Computed values

TiCl4 adsorbed on Al-terminated Al3Ti(110) precovered with 17.1 Al per nm² (1.4 nm² cell) was studied in rev-vdW-DF2 (remark: includes a transfer of charge that depends on the cell, and is probably overstated), where its d_max(Ti-Cl) within the adsorbate equals 2.23 Å.